α-cristobalite SiO2(101) slab bearing 4.9 single silanols (≡Si-OH) per square nanometer of surface, band of the bend of OH bonded to Hf and Si (one mode per cell) at the reacting site after the step Al-O-H* + HfCl4 → Al-O-HfCl3* + HCl (earlier: AlMe3 monomer binds at O-H and loses Me as CH4, then H2O replaces the grafted group's Me with OH, releasing CH4 (twice)), lateral cell size 1.6 nm² / rev-vdW-DF2 (remark: not checked against measurements; the product may have lower forms) / per-cell infrared absorption intensity for light polarized normal to the surface: 17 km/mol
Ga2O3 in the amorphous state, O atom (bonded to 3 Ga; 2.61 Å from the defect) at an O vacancy (charge 0; the missing O was bonded to 3 Ga; nearest metals Ga at 1.6 Å, Ga at 1.6 Å, Ga at 2.7 Å, Ga at 3.1 Å and Ga at 3.6 Å) / r²SCAN (remark: not checked against measurements; a learned potential made the glass; with the core hole its sign may differ) / initial-state ΔBE(O 1s) vs. the O mean in the defect-free film: -0.49 eV / ΔEB(O 1s, initial state) with respect to the same site in the defect-free cell: -0.08 eV
transition state of the gas-phase protolysis Rh(EtCp)(chd) + HCOOH → Rh(HCOO)(chd) + EtCpH, singlet path; EtCpH: 1-ethylcyclopentadiene, chd: 1,3-cyclohexadiene / ωB97X-D3(BJ) / d(H–C) of the forming bond: 1.40 angstrom / MBO(H···C) for the bond being formed: 0.44
substitutional tungsten (W_Ga) with additional hydrogen near the a-HfO2/a-InGaZnO4 heterointerface, distance from interface 1 into the amorphous InGaZnO4: 6.1 Å / TASK (remark: one site in one model; shallow levels aren't counted; includes a wider rearrangement of the stack) / most stable charge state over the full EF range of the a-InGaZnO4 bandgap: 4 e
Ga-Zn-O in the amorphous phase (Ga:Zn at. ratio 2:1), Zn atom (bonded to 4 O; 3.27 Å from the defect) at an O vacancy (charge 0; the missing O was bonded to 2 Ga and 1 Zn; nearest metals Ga at 1.5 Å, Ga at 1.6 Å, Zn at 3.3 Å, Ga at 3.3 Å and Ga at 3.5 Å) / HSE06 on r2SCAN geometries (remark: such values missed their lab check; a learned potential made the glass) / ⁶⁷Zn quadrupolar coupling constant C_Q: 19.7 MHz
Ge at the Cu/TaN coincidence phase boundary, (111) plane of Cu against the Ta-terminated (0001) plane of WC-type TaN, areal solute density 1/0.66 nm⁻², commensurate 4:3 surface cells, θ = 30°, ε(TaN) = -0.6%, -0.6% / r²SCAN (remark: not checked against measurements; an idealized interface, with no sites tried inside the TaN) / solute segregation energy to the lowest-energy site from a substitutional site in bulk Cu (negative if bound): -0.44 eV
4H-silicon carbide, substitutional tantalum impurity at the carbon site (Ta_C), 4H structure, tantalum relaxes away from the quasi-cubic carbon site to resemble an interstitial next to a vacancy, net charge +3, 1 × 10^20 defects/cm^3, ignoring scattering by free carriers, mean over all directions / PBEsol (partly with r2SCAN force constants) + T-matrix and Boltzmann transport (remark: the same calculation in r2SCAN missed its lab check on dopants that give free carriers; the defect's scattering is probably a little low; from a small supercell, whose images affect the defect strongly) / lattice thermal conductivity suppression (1 − κL/κL,0) at 300 K: 79 % / excess thermal resistivity at 300 K: 9.1 m K/kW
the reaction (CH3)3CNH2* → CH3C(CH2)(CH3)NH2* + H* on Ir(111) precovered with 2.9 CH2CHCH2 per nm², 1.03 nm² cell / rev-vdW-DF2 (remark: this method missed its lab check on clean surfaces' barriers; any barrier to entering the layer is left out) / transition-state energy relative to the gas-phase reactant: -0.41 eV
Pt(111)/wz-AlN(0001)/Pt(111) heterostructure under short-circuit conditions, 8 cation planes thick, fcc Pt strained to fit the film, abrupt single-domain model, with 1 N added for each outermost cation at its top interface, polarized away from the top interface, planes counted from the interface that the polarization points away from / r2SCAN+rVV10 (remark: not checked against measurements; an electrode reconstructed) / out-of-plane component of the cation–anion relative polar displacement for cation layer 1: 0.58 angstrom / out-of-plane component of the cation–anion relative polar displacement for cation layer 2: 0.58 angstrom / out-of-plane component of the cation–anion relative polar displacement for cation layer 3: 0.58 angstrom / out-of-plane component of the cation–anion relative polar displacement for cation layer 4: 0.58 angstrom / out-of-plane component of the cation–anion relative polar displacement for cation layer 5: 0.58 angstrom / out-of-plane component of the cation–anion relative polar displacement for cation layer 6: 0.58 angstrom
lone S atom on free-standing 2D h-BN with a 6-atom ring vacancy, the pore rim of 6 atoms each carrying one H, at the penetration transition state / HSE06-D3(BJ) on r2SCAN+rVV10 geometries (remark: bonds of the sheet break open) / calculated E_gap(Γ) for a sheet supercell of 72 atoms: 3.60 eV
alpha-quartz GeO2 [P3121], S on O's site, net spin 0 μB at charge +2 and 1 μB at charge +1, in a metastable form at charge +2 / HISS (remark: the same atoms are lower as another defect; a lower electronic state was found; one vibration describes it poorly; such values missed their lab check) / SHR in charge state +2, from the geometry of charge state +1: 78 / effective phonon frequency ħΩ for charge state +2 in the +2/+1 configuration coordinate diagram: 36 meV / SHR in charge state +1, from the geometry of charge state +2: 200 / effective phonon frequency ħΩ for charge state +1 in the +2/+1 configuration coordinate diagram: 16 meV / PL FWHM (0 K, electron capture, initial charge +2): 0.60 eV
reaction MeCpH* → (MeCp)* + H* on Al-terminated D023-ZrAl3(110), MeCpH: 1-methylcyclopentadiene / r2SCAN+rVV10//rev-vdW-DF2 (remark: not checked against measurements) / ΔrE for separately adsorbed species: -0.39 eV
bare (111) surface of cubic bixbyite In2O3, surface O atom (bonded to In, and to W of the adsorbate; 1.0 Å above the adsorbate-free surface's top heavy atom) beside reacted WF6 (split into F5W (on In and O) and F (on In)), surface coverage 0.56 nm⁻² / r2SCAN ΔSCF on r2SCAN+rVV10 geometries (remark: its lab check passed, but had no case like this; other products may be lower) / initial-state contribution to the O 1s core-level shift relative to the substrate peak: 1.46 eV
2H-molybdenum diselenide, platinum interstitial (Pt_i) / DD-RSH-CAM (remark: a lower state may be missing; a further charge may be stable; this method missed its lab check) / sole stable charge state: 0.00 e
clean GaN(10-10) slab, Al atom (in AlCl2; bonded to 2 Cl, and to 2 N and Ga of the surface) of reacted AlCl3 (split into AlCl2 (on Ga and N) and Cl (on Ga)), surface coverage 1.01 nm⁻² / PBEsol ΔSCF on r2SCAN+rVV10 geometries (remark: its lab check passed, but had no case like this; its calibration, in a metal, may not carry over; other products may be lower) / Al 2p3/2 core-level binding energy (CLBE, from the surface's pre-adsorption vacuum level, aligned to one measured peak): 79.57 eV
Sc(C2H7O7P2)(H2O)6²⁺ (aq), square antiprismatic, singlet, ligand bound by 2 phosphoryl O, protonated at alcohol O and phosphoryl O ×3; ligand, in any protonation state: 1-hydroxyethane-1,1-diphosphonate / ωB97M-V/SMD//B3LYP-D4 with 12 explicit outer waters / sum of IAO charges on the outer-shell water molecules: 0.77 e
niobium disilicide [#180], rhodium diffusion via vacancies, occupying the Si lattice site, associated with a missing Si atom / PBEsol on r2SCAN geometries (remark: not checked against measurements; activation energies built on it missed their lab check) / Em along [001]: 1.09 eV / upper bound on the 3D migration barrier: 1.35 eV / peak energy of the highest impurity–vacancy exchange step, measured from the most strongly bound impurity–vacancy pair: 1.09 eV
MoOCl3 on NH/Mo(110) at a precoverage of 10.7 NH/nm², simulation cell of 1.12 nm² in the surface plane / r2SCAN+rVV10//rev-vdW-DF2 (remark: the same calculation in rev-vdW-DF2 missed its lab check on clean surfaces; the layer rearranges into a higher form than its reference, and a lower one may exist; it may split as it lands) / E_ads (negative if bound): -3.17 eV
(2×1)-reconstructed Si(001) slab with the remaining surface sites capped by Cl atoms, reaction Si2Cl6(g) → Si2Cl5* + Cl* (dissociative adsorption) at the two atoms of one dimer (bare Si and bare Si), periodic cell with a 2.36 nm² cross section / HSE06-D3(BJ)//r2SCAN+rVV10 (remark: not checked against measurements) / reactant adsorption energy (negative if bound): -0.83 eV / E_rxn of the product vs. separated reactants: -2.45 eV
clean m-ZrO2(-111), surface O atom (bonded to 3 Zr, and to Sn of the adsorbate; 0.4 Å below the adsorbate-free surface's top heavy atom) beside intact adsorbed Sn(NMe2)4, surface coverage 0.75 nm⁻² / HSE06 ΔSCF on r2SCAN+rVV10 geometries (remark: its lab check passed, but had no case like this) / O 1s core-level binding energy (CLBE, from the surface's pre-adsorption vacuum level, aligned to one measured peak): 534.94 eV / ΔEB(O 1s) relative to the substrate line: -0.24 eV
vapor-phase ligand metathesis of HfF4 with GeH4 giving HfHF3 and GeH3F / collision-limit rate theory on PBE0-D3(BJ)//ωB97X-D3(BJ) (remark: not checked against measurements; no saddle was found, and the real rate may be far lower) / common logarithm of an upper bound on the second-order rate coefficient in cm³ molecule⁻¹ s⁻¹ at 100 °C in the infinite-pressure limit: -30.9 / common logarithm of an upper bound on the second-order rate coefficient in cm³ molecule⁻¹ s⁻¹ at 200 °C in the infinite-pressure limit: -26.1 / common logarithm of an upper bound on the second-order rate coefficient in cm³ molecule⁻¹ s⁻¹ at 300 °C in the infinite-pressure limit: -22.9 / common logarithm of an upper bound on the second-order rate coefficient in cm³ molecule⁻¹ s⁻¹ at 400 °C in the infinite-pressure limit: -20.7
amorphous 2:3:1 indium-gallium-zinc oxide, In atom (bonded to 5 O at 2.07 to 2.23 Å) (the higher in coupling of 2 such), no defects, quench #4 / HSE06 on r2SCAN geometries (remark: such values missed their lab check, which had only other elements; a learned potential made the glass) / ¹¹⁵In quadrupolar coupling constant C_Q: 342 MHz
monoclinic HfO2 [P21/c], C on O's site next to Si on Hf's site, on the O site with 4 Hf neighbours at a mean 2.20 Å, net spin 0 μB at charge 0 and 1 μB at charge -1 / r²SCAN (remark: it has rearranged away from the named sites; one charge is never the lowest (negative U); a lower electronic state was found; one vibration describes it poorly; the host also self-traps holes; from an extrapolated curve; such barriers missed their lab check, and real ones can be far lower) / Marcus-theory energy barrier to hole capture, initial charge -1: 0.00 eV
clean Cu(111) surface, W atom (bonded to 5 Cl, and to 3 Cu of the surface) of intact adsorbed WCl5, surface coverage 1.14 nm⁻² / PBEsol ΔSCF on r2SCAN+rVV10 geometries (remark: not checked against measurements; may be in another magnetic state; less sure for a transition metal in a compound) / EB(W 4f7/2) + Φ(adsorbate-free surface) − EB(W 4f7/2 of W bonded to 6 F in gas-phase WF6): -8.50 eV